At the PET-OMat-S (machine-learned potential) level, MnFeNi4Pt2 (I4/mmm) shows an enthalpy of formation of -0.21 eV/atom.

At the HSE level, Li3PSSe3 (Cm) (remark: doubtful: it includes the strain energy of another functional's geometry) shows a mixing energy relative to Li3PS4 and Li3PSe4 in the I-42m structure of 2.636 meV/atom.

At the r²SCAN level, a neutral Zn vacancy defect in double perovskite Ba2MoO6Zn (40-atom simulation cell) shows a calculated max. energy gap near EF of 2.537 eV and a calculated HOMO-LUMO gap of 0.000 eV.

According to GGA-PBEsol, the (100) face of pyrite PdSe2 (t_film = 6.2 Å) has an electronic density of states near the Fermi level (within about 0.2 eV) of 0.261 states/eV per atom.